Fe₂BiRuO₆ in R3 was studied in PET-OMat-S (machine-learned potential), where its VRH shear modulus G equals 48.09 GPa, its polycrystalline Young's modulus (Hill) equals 130.3 GPa, its c11 equals 240.8 GPa, its c12 equals 143.8 GPa, its c13 equals 109.7 GPa and its c33 equals 171.0 GPa.

Within DFT-PBEsol, SnBaO₂ in P4mm is found to have a VRH shear modulus G of 27.23 GPa, a polycrystalline Young's modulus (Hill) of 70.14 GPa, a c11 of 104.0 GPa, a c12 of 84.11 GPa and a c13 of 46.66 GPa.

ordered GaP₀.₄As₀.₄Sb₀.₂ in R3m was studied in GFN1-xTB (tight binding), where its VRH shear modulus G equals 24.41 GPa, its polycrystalline Young's modulus (Hill) equals 64.58 GPa, its c11 equals 94.38 GPa, its c12 equals 52.18 GPa, its c13 equals 33.78 GPa and its c33 equals 118.1 GPa.

AlRhAgPt in Pmmm was studied in PET-OMat-S (machine-learned potential), where its VRH shear modulus G equals 49.07 GPa, its polycrystalline Young's modulus (Hill) equals 134.5 GPa, its Voigt-Reuss-Hill Poisson ratio ν_VRH equals 0.371, its longitudinal acoustic velocity (polycrystalline average) equals 4.494 km s⁻¹, its S-wave velocity of the polycrystalline material equals 2.036 km s⁻¹ and its Debye temperature derived from elastic moduli equals 276.0 K.

Within DFT (LDA), cubic perovskite BTO is found to have a VRH shear modulus G of 125.0 GPa, a polycrystalline Young's modulus (Hill) of 309.1 GPa, a c11 of 347.5 GPa, a c12 of 118.9 GPa and a c44 of 132.8 GPa. As measured, it has a Young's modulus of 120 GPa (cubic, ceramic, above Tc), a C11 of 214 GPa (cubic), a C12 of 140 GPa (cubic) and a C44 of 108 GPa (cubic, single crystal, paraelectric phase). As measured, BaTiO3 (P4mm) has a shear modulus of 37 GPa (298 K).

GaCsF₄ in I4̄m2 was studied in PET-MAD-S 1.6 (machine-learned potential), where its VRH shear modulus G equals 8.38 GPa, its polycrystalline Young's modulus (Hill) equals 21.99 GPa, its c11 equals 36.10 GPa, its c12 equals 10.04 GPa, its c13 equals 14.95 GPa and its c33 equals 25.03 GPa.

ZrSn₃Se₈ in P3̄m1 was studied in MACE-MPA-0+D3(BJ) (machine-learned potential), where its VRH shear modulus G equals 17.86 GPa, its polycrystalline Young's modulus (Hill) equals 43.73 GPa, its c11 equals 95.90 GPa, its c12 equals 27.52 GPa, its c13 equals 5.09 GPa and its c33 equals 25.89 GPa.

ZrS₂ (zirconium disulfide) in P3̄m1 (at 3 GPa) was studied in GFN1-xTB (tight binding) (remark: doubtful: it relaxed to a cell whose proportions differ from the given one's by over 8%), where its VRH shear modulus G equals 21.74 GPa, its polycrystalline Young's modulus (Hill) equals 58.12 GPa, its c11 equals 108.0 GPa, its c12 equals 36.68 GPa and its c13 equals 41.14 GPa.

Within PET-MAD-S 1.6 (machine-learned potential), Co₂NF in P4̄m2 is found to have a VRH shear modulus G of 54.28 GPa, a polycrystalline Young's modulus (Hill) of 145.2 GPa, a c11 of 211.3 GPa, a c12 of 51.50 GPa, a c13 of 173.0 GPa and a c33 of 377.8 GPa.

bcc antimony was studied in PET-OMat-S (machine-learned potential), where its VRH shear modulus G equals 17.27 GPa, its polycrystalline Young's modulus (Hill) equals 47.38 GPa, its Voigt-Reuss-Hill Poisson ratio ν_VRH equals 0.372, its longitudinal acoustic velocity (polycrystalline average) equals 3.379 km s⁻¹, its S-wave velocity of the polycrystalline material equals 1.526 km s⁻¹ and its Debye temperature derived from elastic moduli equals 170.2 K. Measurements on Sb (R-3m) find a shear modulus of 19.6 GPa (291 K), a Young's modulus of 77.5 GPa, a Poisson's ratio of 0.251, a longitudinal speed of sound of 3420 m/s and a transverse speed of sound of 1800 m/s, or 1.8 km/s (295 K). Measurements on Sb (rhombohedral, R-3m) find a Debye temperature of 211 K (0 K).

Within PET-MAD-S 1.6 (machine-learned potential), AlGa₂N₂P in P3m1 is found to have a VRH shear modulus G of 72.04 GPa, a polycrystalline Young's modulus (Hill) of 185.2 GPa, a c11 of 229.3 GPa, a c12 of 90.30 GPa, a c13 of 94.78 GPa and a c33 of 282.2 GPa.

LiScS2 in P-6m2 was studied in PET-MAD-S 1.6 (machine-learned potential), where its VRH shear modulus G equals 20.17 GPa and its polycrystalline Young's modulus (Hill) equals 54.63 GPa.

Cu₃Mg₂O₅ in R3m was studied in MACE-MPA-0 (machine-learned potential), where its VRH shear modulus G equals 22.13 GPa, its polycrystalline Young's modulus (Hill) equals 62.52 GPa, its c11 equals 177.3 GPa, its c12 equals 108.9 GPa, its c13 equals 84.61 GPa and its c33 equals 165.3 GPa.

LiScO₂ (lithium scandate) in P4₁2₁2 was studied in rigid-ion Morse (force field), where its VRH shear modulus G equals 17.33 GPa, its polycrystalline Young's modulus (Hill) equals 48.44 GPa, its c11 equals 85.85 GPa, its c12 equals 74.83 GPa, its c13 equals 67.18 GPa and its c33 equals 128.7 GPa.

ordered HfGe₀.₅Si₀.₅O₄ in C2/m was studied in SevenNet-0 (machine-learned potential), where its VRH shear modulus G equals 113.7 GPa, its polycrystalline Young's modulus (Hill) equals 292.1 GPa, its Voigt-Reuss-Hill Poisson ratio ν_VRH equals 0.285, its longitudinal acoustic velocity (polycrystalline average) equals 7.078 km s⁻¹, its S-wave velocity of the polycrystalline material equals 3.881 km s⁻¹ and its Debye temperature derived from elastic moduli equals 583.8 K.

wurtzite AlAs in P63mc was studied in RPBE+D3, where its VRH shear modulus G equals 39.12 GPa, its polycrystalline Young's modulus (Hill) equals 99.21 GPa, its c11 equals 128.1 GPa, its c12 equals 48.95 GPa and its c13 equals 33.63 GPa. Experimentally, AlAs (F-43m) has a shear modulus of 44 GPa and a Young's modulus of 116 GPa.

Within DFT-PBE, ScInN2 in P4/mmm is found to have a VRH shear modulus G of 111.5 GPa, a polycrystalline Young's modulus (Hill) of 276.6 GPa, a c11 of 354.6 GPa, a c12 of 66.98 GPa and a c13 of 120.2 GPa.

Within PET-OMAD-S (machine-learned potential), ordered Sn₀.₅Ge₀.₂₅Si₀.₂₅ in P3m1 is found to have a VRH shear modulus G of 26.67 GPa, a polycrystalline Young's modulus (Hill) of 68.46 GPa, a c11 of 91.02 GPa, a c12 of 38.71 GPa, a c13 of 29.47 GPa and a c33 of 97.51 GPa.

Within PET-OMat-S (machine-learned potential), CoPdCaP₂ in I4̄m2 is found to have a VRH shear modulus G of 61.33 GPa, a polycrystalline Young's modulus (Hill) of 155.1 GPa, an ω_max(Γ) of the simulation cell of 375.0 cm⁻¹, a Voigt-Reuss-Hill Poisson ratio ν_VRH of 0.264, a longitudinal acoustic velocity (polycrystalline average) of 5.795 km s⁻¹ and a S-wave velocity of the polycrystalline material of 3.280 km s⁻¹.

ordered Si₀.₅Ge₀.₅ in P6₃mc (cell parameters taken from SiSn) was studied in DFT-PBE (remark: doubtful), where its VRH shear modulus G equals 35.89 GPa, its polycrystalline Young's modulus (Hill) equals 63.87 GPa, its c11 equals 69.27 GPa, its c12 equals -6.54 GPa, its c13 equals -10.56 GPa and its c33 equals 73.75 GPa.

SnTi₅C₆ in C2/m was studied in GFN1-xTB (tight binding), where its VRH shear modulus G equals 169.5 GPa and its polycrystalline Young's modulus (Hill) equals 422.0 GPa.

Within PET-OMAD-S (machine-learned potential), TaV3C4 in Cmmm is found to have a VRH shear modulus G of 173.1 GPa and a polycrystalline Young's modulus (Hill) of 432.2 GPa.

Within PET-OMat-S (machine-learned potential), SnZrCo₂H₆ in Amm2 is found to have a VRH shear modulus G of 30.04 GPa and a polycrystalline Young's modulus (Hill) of 81.12 GPa.

Within PET-OMat-S (machine-learned potential), Al₂GaP₃ in P3m1 is found to have a VRH shear modulus G of 48.32 GPa, a polycrystalline Young's modulus (Hill) of 120.6 GPa, a c11 of 153.0 GPa, a c12 of 47.85 GPa, a c13 of 38.61 GPa and a c33 of 161.6 GPa.